## a-HfZrON (25.6 at.% Hf, 12 at.% Zr, 36.8 at.% O and 25.6 at.% N)
DFT (r2SCAN) results
remark: a learned potential made the glass
zero-frequency dielectric constant: 24.026

## amorphous Hf48Al40Zr12 oxide
r²SCAN+rVV10 results
remark: a learned potential made the glass
density ρ: 7.001 g/cm³
elastic modulus: 160.476 GPa
mean cation coordination number: 5.825
avg. bond length: 2.020 Å
formation energy per atom: -3.538 eV per atom

## a-SiBON (29 at.% Si, 7.7 at.% B, 50.6 at.% O and 12.7 at.% N)
r²SCAN+rVV10 results
remark: a learned potential made the glass; the cells have voids
electronic contribution to the dielectric constant: 2.41
zero-frequency dielectric constant: 4.36

## a-Si2N2O, Mo at the Si position
hybrid DFT (HSE06) results
remark: this method missed its lab check in oxides; a learned potential made the glass
σ of the vertical level E − E_V over sites, q = +2 → +1: 0.48 eV
σ of the vertical level E − E_V over sites, q = +1 → 0: 0.58 eV
σ of the vertical level E − E_V over sites, q = 0 → +1: 0.54 eV
σ of the vertical level E − E_V over sites, q = 0 → -1: 0.41 eV
σ of the vertical level E − E_V over sites, q = -1 → 0: 0.48 eV

## amorphous La76Ba18Hf6 oxide
r²SCAN+rVV10 results
remark: a learned potential made the glass
density ρ: 6.19 g/cm³

## a-Hf-Al-Zr-O (cation ratio Hf:Al:Zr = 77:15:8)
r²SCAN+rVV10 results
remark: a learned potential made the glass; this method failed its lab check; its conductivities tend to be low
100 K thermal conductivity by the Allen-Feldman (AF) method: 0.403 W/mK
150 K thermal conductivity by the Allen-Feldman (AF) method: 0.567 W/mK
200 K thermal conductivity by the Allen-Feldman (AF) method: 0.695 W/mK
250 K thermal conductivity by the Allen-Feldman (AF) method: 0.791 W/mK
400 K thermal conductivity by the Allen-Feldman (AF) method: 0.948 W/mK
500 K thermal conductivity by the Allen-Feldman (AF) method: 0.998 W/mK

## a-SiYZrON (20.1 at.% Si, 9.1 at.% Y, 8.7 at.% Zr, 43.4 at.% O and 18.6 at.% N)
r²SCAN+rVV10 results
remark: a learned potential made the glass
density ρ: 4.05 g/cm³

## a-Al-B-Na-O (cation ratio Al:B:Na = 77:15:8)
r²SCAN+rVV10 results
remark: a learned potential made the glass
density ρ: 2.911 g/cm³
elastic modulus: 125.302 GPa
mean cation coordination number: 4.517
avg. bond length: 1.835 Å
formation energy per atom: -3.060 eV per atom

## amorphous silicon phosphorus aluminum oxide (Si0.59P0.27Al0.14O2.065)
r²SCAN+rVV10 results
remark: a learned potential made the glass
Cahill–Pohl κ_min at 300 K: 1.0 W/mK
Cahill-Pohl lower limit to the thermal conductivity at high T: 1.2 W/mK
longitudinal sound speed c_L: 5.57 km s⁻¹
transverse elastic wave velocity: 3.36 km s⁻¹

## amorphous Si76Al24 oxynitride with 13% N
r²SCAN+rVV10 results
remark: a learned potential made the glass
density ρ: 2.474 g/cm³
elastic modulus: 95.220 GPa
mean cation coordination number: 4.009
avg. bond length: 1.671 Å
formation energy per atom: -2.699 eV per atom

## a-B0.263C0.5N0.237:H (24 at.% H, 3.118 g/cm3)
r²SCAN+rVV10 results
remark: a learned potential made the glass; the glass is under strong stress
average Born effective charge of B: 1.57 e
average Born effective charge of C: -0.13 e
average Born effective charge of H: 0.20 e
average Born effective charge of N: -1.85 e

## amorphous Nb60La34Ti6 oxide
r²SCAN with HSE06's shift results
remark: a learned potential made the glass
theoretical Tauc optical gap: 4.327 eV
refractive index at 633 nm: 2.121